Computed values

[PBEsol ΔSCF on r2SCAN geometries] HfZrO4 in Pc, hydrogen-hydrogen pair (H_i–H_i), polar orthorhombic phase, Hf and Zr in alternate (001) planes, charge -2, atom: Hf with 1 H at 2.02 Å and 7 O at 2.06 to 2.26 Å, 2.0 Å from the defect (remark: such values missed their lab check, which had only other elements; the frozen core may make Hf's shifts 10 to 20% too large): Hf 4f core-level binding energy shift from the defect-free crystal = -0.56 eV
[PBEsol ΔSCF on HSE06 geometries] a-HfO2-coated a-InGaZnO4, Hf atom (bonded to 4 O at 1.95 to 2.01 Å and 1 F at 2.30 Å; bonded to the added F; 1.4 Å into the amorphous HfO2 from the interface) at an O vacancy with added F (charge +1; 0.8 Å into the amorphous InGaZnO4 from the interface) in a stack (remark: atoms' shifts narrowly missed their lab check; one small model of the interface; includes a wider rearrangement of the stack; atoms move off their sites; the frozen core made Hf's shifts 21% too large in test molecules): E_B(Hf 4f, with defect) − E_B(Hf 4f, same atom without defect) = 0.30 eV, initial-state Hf 4f binding energy shift relative to the same atom in the defect-free structure = 0.27 eV, final-state term of ΔE_B(Hf 4f) relative to the same atom in the defect-free model = 0.03 eV
[HSE06 ΔSCF] a-HfO2-coated a-Al2O3, Hf atom (bonded to 5 O at 1.98 to 2.25 Å; 2.3 Å from the defect's centre; 2.0 Å into the amorphous HfO2 from the interface) at an O vacancy (charge +2; 3.1 Å into the amorphous HfO2 from the interface) in a stack (remark: atoms' shifts narrowly missed their lab check; one small model of the interface; the frozen core made Hf's shifts 21% too large in test molecules): E_B(Hf 4f, with defect) − E_B(Hf 4f, same atom without defect) = 1.29 eV
[r2SCAN ΔSCF on HSE06 geometries] interface model of monoclinic HfO2(001) on a-SiO2, Hf atom (bonded to 6 O at 2.03 to 2.25 Å and 1 H at 2.04 Å; bonded to the added H; 1.0 Å into the monoclinic HfO2 from the interface) at an O vacancy with added 2 H (charge 0; 0.3 Å into the amorphous SiO2 from the interface) in a stack (remark: atoms' shifts narrowly missed their lab check; one small model of the interface; atoms move off their sites; the frozen core made Hf's shifts 21% too large in test molecules): E_B(Hf 4f, with defect) − E_B(Hf 4f, same atom without defect) = -0.35 eV
[r2SCAN ΔSCF] m-HfO2, yttrium dopant on a hafnium site (Y_Hf), charge -1, atom: Hf with 7 O at 2.03 to 2.25 Å, 3.3 Å from the defect (remark: such values missed their lab check, which had only other elements; the frozen core may make Hf's shifts 10 to 20% too large): Hf 4f core-level binding energy shift from the defect-free crystal = -0.31 eV, initial-state contribution to the Hf 4f core-level shift relative to the perfect crystal = -0.31 eV, final-state relaxation contribution to the Hf 4f BE shift from the perfect-lattice value = 0.00 eV
[LAK ΔSCF on r2SCAN geometries] metal-insulator-metal stack (amorphous HfO2, TiN(001) electrodes, O excess of 5.2 atoms/nm²), Hf atom (bonded to 7 O at 2.07 to 2.38 Å and 1 F at 2.61 Å; bonded to the added F; 3.4 Å into the amorphous HfO2 from the electrode's outer plane) at F on O's site (1.9 Å into the amorphous HfO2 from the electrode's outer plane) in a stack (remark: atoms' shifts narrowly missed their lab check; one small model of the interface; the stack has a lower, rebuilt form; a final state screened by an electron from the metal, up to 1 eV under the poorly screened one; the shift's zero is unsure by a few tenths of an eV; the frozen core made Hf's shifts 21% too large in test molecules): Hf 4f core-level shift (CLS) referenced to the average binding energy 3 to 5.5 Å from the metal in amorphous HfO2 with the defect absent = 0.68 eV
[HSE06 ΔSCF] orthorhombic-phase (100) Hf0.5Zr0.5O2 on top of a-SiO2, Hf atom (bonded to 6 O at 2.10 to 2.18 Å; 2.2 Å from the defect's centre; 4.1 Å into the orthorhombic Hf0.5Zr0.5O2 from the interface) at an O vacancy (charge +1; spin moment 1 μB; 3.0 Å into the orthorhombic Hf0.5Zr0.5O2 from the interface) in a stack (remark: atoms' shifts narrowly missed their lab check; one small model of the interface; the alloy is an ordered stand-in; the mean of any spin-split line; the frozen core made Hf's shifts 21% too large in test molecules): core-level Hf 4f binding-energy shift (relative to the mean line inside the orthorhombic Hf0.5Zr0.5O2 without the defect) = -0.39 eV
[HSE06 ΔSCF on HSE06+D3(BJ) geometries] amorphous HfO2 on monolayer WSe2, Hf atom (bonded to 5 O at 2.00 to 2.08 Å and 1 Se at 3.15 Å; 1.6 Å into the amorphous HfO2 from the interface) in a stack (remark: atoms' shifts narrowly missed their lab check; one small model of the interface; the frozen core made Hf's shifts 21% too large in test molecules): Hf 4f binding energy shift relative to the average inside the amorphous HfO2 = -0.19 eV
[LAK ΔSCF on r2SCAN geometries] (010)-oriented monoclinic HfO2 between (110)-oriented tungsten electrodes with an additional 5.6 oxygen atoms per square nanometre, Hf atom (bonded to 6 O at 1.99 to 2.11 Å; 2.9 Å into the monoclinic HfO2(010) from the electrode's outer plane) in a stack (remark: atoms' shifts narrowly missed their lab check; one small model of the interface; a final state screened by an electron from the metal, up to 1 eV under the poorly screened one; the shift's zero is unsure by a few tenths of an eV; the frozen core made Hf's shifts 21% too large in test molecules): core-level shift (CLS) of Hf 4f from its mean binding energy in (010)-oriented monoclinic HfO2 between 3 and 5.5 Å from the metal = 0.01 eV
[HSE06 ΔSCF on HSE06+D3(BJ) geometries] amorphous HfO2 on monolayer MoS2, Hf atom (bonded to 7 O at 2.01 to 2.28 Å and 1 H at 2.27 Å; bonded to the added H; 5.7 Å into the amorphous HfO2 from the interface) at interstitial H (charge +1; 3.7 Å into the amorphous HfO2 from the interface) in a stack (remark: atoms' shifts narrowly missed their lab check; one small model of the interface; the frozen core made Hf's shifts 21% too large in test molecules): Hf 4f chemical shift from the average binding energy in the bulk-like region of the amorphous HfO2 in the absence of the defect = 0.41 eV